DD-r2SCANH with spin-orbit coupling run on cubic MgBa2Cl6 [Fm-3m, no. 225] finished: lowest direct band-to-band transition energy minus band gap in DD-r2SCANH = 0.00 eV